Simulation summary

PbTe0.886Se0.114 [#225], chemically disordered alloy by r2SCAN+rVV10 -> mixing energy 5.8 meV atom⁻¹, regular-solution interaction parameter 0.115 eV per shared site, D_calc 8.14 g/cm3, relative excess volume V^E/V_Vegard 0.1 %
Bi2O2.25S0.75 [#14], chemically disordered alloy by DFT (r2SCAN) (remark: The cell didn't keep the structure that is given, since its atoms moved up to 1.2 Å from their sites, so its values are those of a distorted form) -> mixing energy 63.4 meV atom⁻¹, regular-solution interaction parameter 0.563 eV per shared site, D_calc 7.89 g/cm3, relative excess volume V^E/V_Vegard 5.8 %
CuIn0.5Rh0.5O2 [#166], chemically disordered alloy by DFT (r2SCAN) -> mixing energy 4.2 meV atom⁻¹, regular-solution interaction parameter 0.067 eV per shared site, D_calc 6.71 g/cm3, relative excess volume V^E/V_Vegard -0.1 %
In2V0.25Ti0.75O5 [#62], chemically disordered alloy by r2SCAN+U -> mixing energy 0.1 meV atom⁻¹, regular-solution interaction parameter 0.002 eV per shared site, net spin magnetic moment per atom 0.03 μB per atom, D_calc 6.27 g/cm3, relative excess volume V^E/V_Vegard 0.0 %
InP0.889Sb0.111 [F-43m], random alloy by r2SCAN+rVV10 -> mixing energy 15.8 meV atom⁻¹, regular-solution interaction parameter 0.321 eV per shared site, D_calc 4.91 g/cm3, relative excess volume V^E/V_Vegard -0.2 %
Mo0.25Nb0.75Se2 [#194], chemically disordered alloy by r2SCAN+rVV10 -> mixing energy 11.2 meV atom⁻¹, regular-solution interaction parameter 0.180 eV per shared site, net spin magnetic moment per atom 0.12 μB per atom, D_calc 6.33 g/cm3, relative excess volume V^E/V_Vegard -0.5 %
Zn0.622Pb0.378S [F-43m], random alloy by DFT (r2SCAN) (remark: The cell didn't keep the structure that is given, since its atoms moved up to 1.4 Å from their sites and it was strained by 6%, so its values are those of a distorted form) -> mixing energy 46.1 meV atom⁻¹, regular-solution interaction parameter 0.392 eV per shared site, D_calc 5.39 g/cm3, relative excess volume V^E/V_Vegard -6.4 %
Sr2.667Ca0.333SiO [#62], chemically disordered alloy by r2SCAN+rVV10 -> mixing energy 8.4 meV atom⁻¹, regular-solution interaction parameter 0.142 eV per shared site, D_calc 3.90 g/cm3, relative excess volume V^E/V_Vegard 0.2 %
Cu2ZnGeS2Se2 [I-42m], random alloy by DFT (r2SCAN) -> mixing energy 7.7 meV atom⁻¹, regular-solution interaction parameter 0.062 eV per shared site, D_calc 5.03 g/cm3, relative excess volume V^E/V_Vegard -0.1 %
ZnSn0.25Ge0.75P2 [#122], chemically disordered alloy by DFT (r2SCAN) -> mixing energy 7.2 meV atom⁻¹, regular-solution interaction parameter 0.153 eV per shared site, D_calc 4.27 g/cm3, relative excess volume V^E/V_Vegard 0.1 %
NiAl0.5Zn0.5 [#221], chemically disordered alloy by DFT (r2SCAN) -> mixing energy -0.6 meV atom⁻¹, regular-solution interaction parameter -0.005 eV per shared site, net spin magnetic moment per atom 0.00 μB per atom, D_calc 7.47 g/cm3, relative excess volume V^E/V_Vegard 0.0 %
Nb0.5Cr0.5Si2 [#180], chemically disordered alloy by DFT (r2SCAN) -> mixing energy 72.6 meV atom⁻¹, regular-solution interaction parameter 0.871 eV per shared site, net spin magnetic moment per atom 0.04 μB per atom, D_calc 5.40 g/cm3, relative excess volume V^E/V_Vegard 1.3 %